compound; space group; case; functional; remark; result
ZnVO3; C2/c; spins alternating (001) planes; SOGGA; -; "DOS near EF (about ±0.4 eV) 0.550 states/eV per atom; largest on-site spin moment 1.137 μB"
monoclinic NaH3NBr; P21; -; DFT-r2SCAN; -; hole conductivity effective mass (directional harmonic mean) 3.527 m₀
tetragonal Ru2CoPt4Al; P4/mmm; -; PET-OMat-S (machine-learned potential); not the ground state; compression modulus 221 GPa
cubic In6AlGaPtO8; F-43m; -; MACE-MPA-0 (machine-learned potential); -; E_form -1.71 eV per atom